DFT results

At the r2SCAN level, YCuF6 (space group R-3) (remark: without LO-TO splitting) shows a top optical phonon of 581 cm⁻¹.
According to r2SCAN, gadolinium titanate (Gd₂Ti₂O₇) (space group C2/m) (remark: without LO-TO splitting) has a top optical phonon of 850 cm⁻¹.